Computed values

BaZnAsF (P4/nmm), neutral Zn vacancy (V_Zn), 32-site supercell, all Δμ = 0 relative to the elemental phases / PET-OMat-S+D3(BJ) (machine-learned potential) / defect formation energy 1.9 eV
BiSb3Se3Te3 (Cm), neutral Te self-interstitial (Te_i), 30-site supercell, all Δμ = 0 relative to the elemental phases / PBE+D3(BJ) / defect formation energy 1.9 eV